{"compound": "tetragonal TaI4", "space_group": "#124", "method": "DFT-PBEsol", "elastic constant C11 [GPa]": 5.20, "elastic constant C12 [GPa]": -0.14, "elastic constant C13 [GPa]": 0.10, "elastic constant C33 [GPa]": 79.50, "elastic constant C44 [GPa]": -1.23}
{"compound": "cubic Ni2ReSn", "space_group": "#225", "method": "DFT-PBE", "remark": "doubtful: the cell is unstable against strain in DFT", "elastic constant C11 [GPa]": 177.9, "elastic constant C12 [GPa]": 198.1, "elastic constant C44 [GPa]": 80.09}
{"compound": "cubic VFe2Sn", "space_group": "#225", "method": "SevenNet-0 (machine-learned potential)", "remark": "not the ground state", "elastic constant C11 [GPa]": 173.6, "elastic constant C12 [GPa]": 143.1, "elastic constant C44 [GPa]": -55.22}
{"compound": "cubic MnNi2Si", "space_group": "#225", "method": "SevenNet-l3i5 (machine-learned potential)", "elastic constant C11 [GPa]": 152.9, "elastic constant C12 [GPa]": 171.3, "elastic constant C44 [GPa]": 82.17}